With DFT-PBEsol, we obtain for ordered Ba0.5Sr0.5CoO3 (No. 187) a density of states within about 0.2 eV of the Fermi level of 0.465 states/eV per atom, a spin polarisation near the Fermi level of -95.66 %, a largest spin moment on one atom of 0.791 μB and an energy relative to the P4/mmm structure of -137.4 meV/atom. Calculations on FeCo4Ni (No. 191) with DFT-HSE06 yield a density of states within about 0.2 eV of the Fermi level of 0.446 states/eV per atom, a spin polarisation near the Fermi level of -55.57 % and a largest spin moment on one atom of 3.236 μB. With TM, we obtain for MgLa2CoC (No. 123) (under 6 GPa pressure) a density of states within about 0.2 eV of the Fermi level of 0.684 states/eV per atom. Calculations on ScNi2Zn (P4/mmm) with DFT (LDA) yield a density of states within about 0.2 eV of the Fermi level of 0.470 states/eV per atom, a mean Fermi velocity of 4.304 10⁵ m/s, a shear modulus (Hill average) of 50.54 GPa, a Young's modulus (Hill average) of 137.5 GPa, an elastic constant C11 of 189.9 GPa and an elastic constant C12 of 165.6 GPa. Calculations on TiIrNi2Ge2 (No. 99) with HSE12s yield a density of states within about 0.2 eV of the Fermi level of 0.688 states/eV per atom, an elastic constant C11 of 217.7 GPa, an elastic constant C12 of 178.3 GPa, an elastic constant C13 of 194.6 GPa, an elastic constant C33 of 255.1 GPa and an elastic constant C44 of -450.4 GPa. Calculations on ThSi2-type YSi2 with DFT (LDA) yield a density of states within about 0.2 eV of the Fermi level of 0.393 states/eV per atom. Calculations on HfNbSe2Te2 (No. 156) with SCAN yield a density of states within about 0.2 eV of the Fermi level of 0.522 states/eV per atom. With DFT (LDA), we obtain for NaZr2Cl6 (No. 162) (fixed NaTi2Cl6 cell) a density of states within about 0.2 eV of the Fermi level of 0.998 states/eV per atom. With DFT-PBEsol, we obtain for PuPt2Si2 (No. 129) (+1.5% (001) biaxial strain, out-of-plane dimension fixed) (remark: not the ground state) a density of states within about 0.2 eV of the Fermi level of 2.244 states/eV per atom, a spin polarisation near the Fermi level of 79.10 %, a largest spin moment on one atom of 4.978 μB, an energy relative to the unstrained cell of 7.829 meV/atom and a mean in-plane stress, positive in tension of 4.700 GPa. With DFT-HSE06, we obtain for V2Ta2Mo3 (C2/m) a density of states within about 0.2 eV of the Fermi level of 0.511 states/eV per atom. Calculations on K2ZrTaO6 (No. 225) (+0.75% equibiaxial strain in (001)) with DFT-PBEsol yield a density of states within about 0.2 eV of the Fermi level of 0.521 states/eV per atom, an energy relative to the unstrained cell of 1.694 meV/atom and a mean in-plane stress, positive in tension of 2.946 GPa. Calculations on CoGaAl (No. 131) (uniaxial strain ∥ [001]: +3%, transverse dimensions constant) with DFT-HSE06 yield a density of states within about 0.2 eV of the Fermi level of 0.323 states/eV per atom. With DFT-PBEsol, we obtain for Cu3SbS4 (No. 215) a density of states within about 0.2 eV of the Fermi level of 0.276 states/eV per atom. With DFT (LDA), we obtain for Nb4Ga3 (No. 191) a density of states within about 0.2 eV of the Fermi level of 0.820 states/eV per atom. With LAK, we obtain for Sn4ZnTe5 (No. 139) a density of states within about 0.2 eV of the Fermi level of 0.094 states/eV per atom. With DFT-PBEsol, we obtain for V5Se4 (No. 87) (fixed Cr5Se4 cell) a density of states within about 0.2 eV of the Fermi level of 0.714 states/eV per atom. With MN15-L, we obtain for Ca2Pt2Al (No. 71) a density of states within about 0.2 eV of the Fermi level of 0.418 states/eV per atom. Calculations on MnIr3Al2 (P4/mmm) with DFT-r2SCAN (remark: not the ground state) yield a density of states within about 0.2 eV of the Fermi level of 0.242 states/eV per atom, a spin polarisation near the Fermi level of 54.48 % and a largest spin moment on one atom of 3.913 μB. Calculations on Cr2Co3Sn2 (No. 160) with DFT-r2SCAN (remark: doubtful) yield a density of states within about 0.2 eV of the Fermi level of 0.978 states/eV per atom, a spin polarisation near the Fermi level of 74.95 % and a largest spin moment on one atom of 3.079 μB. Calculations on CuAgF2 (No. 51) with DFT-r2SCAN yield a density of states within about 0.2 eV of the Fermi level of 0.741 states/eV per atom. Calculations on Ti2TaAl3 (No. 65) (ε_[100] = -2.4%, uniaxial) with DFT-PBEsol yield a density of states within about 0.2 eV of the Fermi level of 0.689 states/eV per atom, an energy relative to the unstrained cell of 3.001 meV/atom and a uniaxial stress, positive in tension of -2.006 GPa. With WC, we obtain for SrBiSeS (No. 160) a density of states within about 0.2 eV of the Fermi level of 0.532 states/eV per atom and a mean Fermi velocity of 4.326 10⁵ m/s. With v2-sregTM, we obtain for Mn2AlAu (No. 123) (fixed Mn2AlZn cell) a density of states within about 0.2 eV of the Fermi level of 0.926 states/eV per atom, a mean Fermi velocity of 2.232 10⁵ m/s, a spin polarisation near the Fermi level of -61.73 % and a largest spin moment on one atom of 2.621 μB. With PBEsol+SOC, we obtain for WCo3Si5 (I-4m2) (+1.6% biaxial strain in the (001) plane) a density of states within about 0.2 eV of the Fermi level of 0.283 states/eV per atom. Calculations on KCu4Bi3 (No. 123) with DFT-PBEsol yield a density of states within about 0.2 eV of the Fermi level of 0.256 states/eV per atom. Calculations on CdHf2Mo (No. 123) with DFT-r2SCAN yield a density of states within about 0.2 eV of the Fermi level of 0.681 states/eV per atom and a mean Fermi velocity of 3.913 10⁵ m/s. With PBEsol+D3, we obtain for AgO2F (No. 20) a density of states within about 0.2 eV of the Fermi level of 0.164 states/eV per atom. With DFT (LDA), we obtain for Au7Pt2 (No. 162) a density of states within about 0.2 eV of the Fermi level of 0.428 states/eV per atom. With DFT-r2SCAN, we obtain for D022 NbPd3 (I4/mmm) (+2.4% biaxial strain in the (001) plane, other dimensions held) a density of states within about 0.2 eV of the Fermi level of 0.490 states/eV per atom, a mean Fermi velocity of 4.463 10⁵ m/s, an energy relative to the unstrained cell of 24.45 meV/atom and a mean in-plane stress, positive in tension of 10.14 GPa. With r2SCAN+rVV10, we obtain for PdO2F5 (No. 1) (under 1 GPa pressure) a density of states within about 0.2 eV of the Fermi level of 0.678 states/eV per atom. With DFT (LDA), we obtain for NbMnC (No. 189) (fixed HfMnC cell) a density of states within about 0.2 eV of the Fermi level of 0.672 states/eV per atom. Calculations on Zr2CdAl (No. 123) with DFT (LDA) yield a density of states within about 0.2 eV of the Fermi level of 0.673 states/eV per atom and a mean Fermi velocity of 3.897 10⁵ m/s.